DFT results

Crystal  Space group  Case  Functional  Remark  Result
Sc4NiIr3  I4/mmm, No. 139  -  r2SCAN meta-GGA  -  DOS within ~0.2 eV of EF 0.403 states/eV per atom
Ga2SeS  P3m1, No. 156  -  MACE-MPA-0+D3(BJ) (machine-learned potential)  -  volume per atom 23 Å^3/atom
MgZn2Se3  Cm, No. 8  -  PET-MAD-S 1.6 (machine-learned potential)  -  formation energy per atom -1.1 eV per atom
GaAl6P7  R3m  -  HSE06 hybrid DFT  -  calculated band gap 2.2 eV
MgZn4O5  I4/m  -  SevenNet-l3i5 (machine-learned potential)  -  K0 166 GPa
Cd4SnTe5  I4/mmm  on the lattice of Ca4SnTe5  r2SCAN meta-GGA  -  calculated band gap 0.0 eV
Ba2Sr2Ti2Te7Se  P1, No. 1  -  DFT (PBEsol)  -  volume per atom 34 Å^3/atom
RbBaSrO6I  R3, No. 146  -  HSE06 hybrid DFT  -  calculated band gap 3.9 eV
LiScSn2O6  R3, No. 146  +1.2% uniaxial strain parallel to [0001]  PET-OMat-S (machine-learned potential)  -  E_strained − E_unstrained 0.948 meV atom⁻¹; σ (uniaxial, tension positive) 2.103 GPa
NbPtIr4  F-43m, No. 216  -  PET-OMat-S (machine-learned potential)  -  volume per atom 16 Å^3/atom
NiRhAl2  P3m1, No. 156  in the NiCuAl2 lattice  r2SCAN meta-GGA  -  phonon resistivity ρph perpendicular to c at room temperature 10.27 micro-ohm cm; ρph(300 K) along c 22.59 micro-ohm cm; EPC constant λ 0.309; electronic mean free path at room temperature 8.142 nm
In7N2P5  R3m  -  r2SCAN meta-GGA  -  minimum optical phonon frequency ω_min at the Γ point (imaginary modes negative) 30.34 cm⁻¹
ScAgSe2  P-421m  -  DFT (PBEsol)  -  K0 68 GPa
InS  R-3m  -3% biaxial strain in the (0001) plane, other dimensions held  r²SCAN+D3(BJ)  -  average nearest-neighbor distance 2.493 Å; smallest first-neighbour distance of indium 2.493 Å; d_max from In to its first coordination shell 2.773 Å
Hg4SnPb3S4  P3m1, No. 156  -  AM05  doubtful: the gap is so narrow that the bands may be crossed or inverted  calculated band gap 0.1 eV
LaPt3B  P4mm  -  r2SCAN meta-GGA  -  phonon resistivity ρph perpendicular to c at room temperature 8.533 micro-ohm cm; ρph(300 K) along c 8.670 micro-ohm cm; EPC constant λ 0.104; electronic mean free path at room temperature 39.81 nm